Computed values

- VCoSi in #216, neutral vanadium antisite on the silicon site, 24-site supercell: r2SCAN total spin magnetic moment of the cell 0.938 μB, largest on-site spin moment 0.512 μB
- Co3Cu in #139, (100) surface plane, 5.2 Å thick layer: PBEsol nearest-neighbor distance averaged over all atoms 2.428 angstrom, slab thickness between the outermost nuclei 3.527 angstrom, closest atom–atom distance 2.403 angstrom
- LiMgN, (101) slab, thickness t ≈ 12 Å: rev-vdW-DF2 electron affinity χ 2.27 eV
- ordered CdSe0.2Te0.8 in #160: PBEsol B0 44 GPa
- GeSb2Se4 in R-3m, neutral Ge-on-Se antisite (next to 3 Ge and 3 Se), 28-atom cell: LDA density of electronic states g(E) within roughly 0.4 eV on either side of the Fermi level 0.377 states/eV per atom
- HfTiO4 in P2/c: PBE+U theoretical E_gap 3.12 eV [measured: HfTiO4 (orthorhombic, Pbcn): optical gap = 3.42 eV (film, as deposited, indirect allowed transition, XPS Hf:Ti 0.48:0.52, optical absorption)]
- OsFeNi2B4 in #6: PBEsol density of electronic states g(E) within roughly 0.4 eV on either side of the Fermi level 0.427 states/eV per atom
- CaSn3Se3S in #221: MACE-MPA-0+D3(BJ) (machine-learned potential) (remark: doubtful: the cell and its end members may not have kept one structure) E_mix (ref. CaSn3Se4 and CaSn3S4, both Pm-3m) 7.434 meV/atom
- Ti5Te4 in #87: PBE density of electronic states g(E) within roughly 0.2 eV on either side of the Fermi level 0.776 states/eV per atom
- AlB2N3 in #119, (100) surface plane, 5.4 Å thick layer: PBEsol electron affinity χ 3.71 eV
- Sr4HfZr3O12 in P4/m: PBE (remark: doubtful: it includes the strain energy of another functional's geometry) formation enthalpy -3.32 eV per atom
- Ta3Nb2VC3 in #156, hafnium atom occupying a niobium lattice site (Hf_Nb) (site 1 of 2), site fraction 1/8: MACE-MPA-0 (machine-learned potential) substitutional energy -0.20 eV